Calculated properties

Compound, System, Functional, Remark, Isotropic ²⁵Mg hyperfine coupling a [MHz], Axial ²⁵Mg hyperfine coupling b (A∥ = a + 2b) [MHz]
MgO, "boron-sodium pair (B_Mg–Na_Mg), charge +1, spin 1/2, about C1 symmetry, nucleus: Mg with 6 O at 2.05 to 2.15 Å, 2.15 Å from the atom with the most spin", DD-PBE0 on HSE06 geometries, the isotropic part lacks core polarization, 1.84, -0.28